Simulation summary

NaLuTe2 (No. 166)
functional: r2SCAN+rVV10
density: 6.25 g cm⁻³
formation energy ΔEcp relative to the most competing phases: -109 meV/atom
cohesive energy of the solid: 4.16 eV/atom

Tl3CdF5 (No. 129)
functional: r2SCAN+rVV10
density: 8.19 g cm⁻³
formation energy ΔEcp relative to the most competing phases: 19 meV/atom
cohesive energy of the solid: 3.51 eV/atom

Na4PdSe3 (No. 71)
functional: optB86b-vdW
density: 3.96 g cm⁻³
formation energy ΔEcp relative to the most competing phases: 69 meV/atom

Ba2MnSbO6 (No. 166)
functional: PBE+U
density: 6.03 g cm⁻³

RhPd6Pt (No. 225)
functional: DFT (PBE)
density: 12.80 g cm⁻³
formation energy ΔEcp relative to the most competing phases: 37 meV/atom
cohesive energy of the solid: 4.16 eV/atom
density of states at the Fermi level: 2.09 per eV per atom

SrHo2O4 (No. 62)
functional: HSE06 hybrid DFT
density: 7.93 g cm⁻³
formation energy ΔEcp relative to the most competing phases: -1 meV/atom

Pd2Se3S (No. 4)
functional: optB88-vdW
density: 6.13 g cm⁻³
density of states at the Fermi level: 0.08 per eV per atom

Na4AgBr5 (No. 166)
functional: r2SCAN+rVV10
density: 3.96 g cm⁻³
formation energy ΔEcp relative to the most competing phases: 6 meV/atom

FeNiAl2 (No. 225)
functional: DFT (PBE)
density: 5.85 g cm⁻³
formation energy ΔEcp relative to the most competing phases: 20 meV/atom
cohesive energy of the solid: 4.63 eV/atom
density of states at the Fermi level: 0.44 per eV per atom

Ta2W3Si4 (No. 14)
functional: r2SCAN meta-GGA
density: 12.81 g cm⁻³
cohesive energy of the solid: 6.70 eV/atom
density of states at the Fermi level: 0.623 per eV per atom

LaPtCu (No. 194)
functional: DFT (PBEsol)
density: 10.60 g cm⁻³
density of states at the Fermi level: 0.60 per eV per atom

Cs3CoBr5 (I4/mcm)
functional: r2SCAN+rVV10
density: 4.21 g cm⁻³
formation energy ΔEcp relative to the most competing phases: -1 meV/atom
cohesive energy of the solid: 3.26 eV/atom

FeCoSi (No. 62), treated as non-magnetic
functional: r2SCAN meta-GGA
density: 7.67 g cm⁻³
cohesive energy of the solid: 4.80 eV/atom
density of states at the Fermi level: 0.748 per eV per atom

Ag2TiBr6 (C2)
functional: r2SCAN+rVV10
density: 4.87 g cm⁻³
formation energy ΔEcp relative to the most competing phases: 51 meV/atom
cohesive energy of the solid: 3.10 eV/atom

LiRuZnSn (No. 216)
functional: r2SCAN meta-GGA
density: 8.02 g cm⁻³
formation energy ΔEcp relative to the most competing phases: 54 meV/atom
cohesive energy of the solid: 3.35 eV/atom
density of states at the Fermi level: 0.45 per eV per atom

CaZn (No. 227)
functional: r2SCAN meta-GGA
density: 3.60 g cm⁻³
formation energy ΔEcp relative to the most competing phases: 57 meV/atom
cohesive energy of the solid: 1.97 eV/atom
density of states at the Fermi level: 0.80 per eV per atom
experiment: CaZn (CrB type, Cmcm): density = 3.23 g/cm³ (X-ray density, X-ray diffraction)

ZnGa2Se4 (P-42m)
functional: r2SCAN+rVV10
density: 5.24 g cm⁻³
cohesive energy of the solid: 3.40 eV/atom
experiment: ZnGa2Se4 (defect chalcopyrite, I-4): density = 5.21 g/cm³ (structure assignment uncertain)

Ag2Sr9As2S7 (R-3m)
functional: DFT (PBE)
density: 4.18 g cm⁻³
formation energy ΔEcp relative to the most competing phases: 20 meV/atom
cohesive energy of the solid: 4.08 eV/atom
density of states at the Fermi level: 0.02 per eV per atom

Na2Mn5As4 (No. 166)
functional: r2SCAN meta-GGA
density: 4.62 g cm⁻³
cohesive energy of the solid: 3.17 eV/atom

Cs2LiCuCl4 (No. 5)
functional: r2SCAN meta-GGA
density: 3.35 g cm⁻³
formation energy ΔEcp relative to the most competing phases: 9 meV/atom
cohesive energy of the solid: 3.32 eV/atom

RbBF4 (No. 82)
functional: r2SCAN meta-GGA
density: 3.23 g cm⁻³
formation energy ΔEcp relative to the most competing phases: 28 meV/atom
cohesive energy of the solid: 4.97 eV/atom

YCo5 (No. 191)
functional: DFT (PBE)
density: 7.69 g cm⁻³
formation energy ΔEcp relative to the most competing phases: 21 meV/atom
cohesive energy of the solid: 4.99 eV/atom
density of states at the Fermi level: 1.69 per eV per atom
experiment: density = 7.618 g/cm³ (CaCu5 type, X-ray density)

TaMnP (No. 189)
functional: r2SCAN meta-GGA
density: 11.10 g cm⁻³
formation energy ΔEcp relative to the most competing phases: 32 meV/atom
cohesive energy of the solid: 5.60 eV/atom
density of states at the Fermi level: 0.42 per eV per atom

Mn2Co4GeSi (No. 166)
functional: r2SCAN meta-GGA
density: 8.29 g cm⁻³
formation energy ΔEcp relative to the most competing phases: 2 meV/atom
cohesive energy of the solid: 4.62 eV/atom
density of states at the Fermi level: 0.28 per eV per atom